DFT results

We ran transition-state theory on CCSD(T)//PBE0-D3(BJ) on the gas-phase reaction BH2(tBu) → BH3 + Me2C=CH2 (remark: not checked against measurements; the saddle lies below the separated products) and found that its log10 of the high-pressure rate constant in s⁻¹ (200 °C) is 3.5, its log10 of the high-pressure rate constant in s⁻¹ (300 °C) is 5.0 and its log10 of the high-pressure rate constant in s⁻¹ (400 °C) is 6.1.

When the reaction O-H* + O-SiH3* → (O)2SiH2* + H2 (later ligand exchange; following O-H* + SiH3(NiPr2) → O-SiH3* + HNiPr2; the grafted Si is bonded to one O of the surface) on amorphous SiO2 with 4.1 OH per nm² (1.45 nm² cell) is calculated with r2SCAN+rVV10 (remark: this method missed its lab check on barriers; one patch of a glass that a learned potential made), the activation barrier is 1.16 eV and the reverse barrier (from the adsorbed products) is 1.95 eV.

We ran harmonic transition-state theory on optB88-vdW//rev-vdW-DF2 on the reaction Ti(CH3NCH2)(N(CH3)2)* → Ti(N(CH3)2)* + CH3NCH2* on Si-terminated C49-TiSi2(021) (axes a < c < b) (remark: the same calculation in rev-vdW-DF2 missed its lab check on barriers) and found that its log10 of the forward rate constant in s⁻¹ (200 °C) is 4.0, its log10 of the forward rate constant in s⁻¹ (300 °C) is 5.7, its log10 of the forward rate constant in s⁻¹ (400 °C) is 6.9 and its log10 of the backward rate constant in s⁻¹ (300 °C, per site at unit coverages) is 5.6.

When vacant O site in low-density amorphous InGaZnO₄ (mass density 5.53 g/cm³) (168-atom supercell, sample 3) is calculated with HSE06 + transition-state theory with r2SCAN prefactors (remark: a learned potential made the glass; not checked against measurements; corrected for the glass's own relaxation), the activation energy of the defect's diffusivity (charge +2, 100 to 400 °C) is 1.23 eV and the log10 of the diffusivity's Arrhenius prefactor in cm²/s (charge +2, 100 to 400 °C) is -2.0.